Simulation summary

Formula; Symmetry; Theory; Color coordinate L*; CIELAB a*; Yellowness (b*); Colour coordinate C* (CIELAB)
hafnium zirconium germanide HfZrGe; P-62m; r²SCAN; 82; -8; 20; 21
yttrium platinum indium silicide Y2Pt3InSi4; P-4m2; r²SCAN; 72; 2; -2; 2
BaPd5Sn3 intermetallic; Cmcm; r²SCAN; 80; 0.00; 6; 6
Y2TaIr3 intermetallic; P63/mmc; r²SCAN; 77; 2; 2; 3
tetragonal cerium dicarbide; -; r²SCAN; 76; 10; 1; 10
ThCuIn; F-43m; r²SCAN; 76; -3; 4; 5
Ca6Au5Ga; Immm; r²SCAN; 82; 8; 32; 33
magnesium rhodium arsenide MgRhAs; P-62m; r²SCAN; 71; 7; 4; 9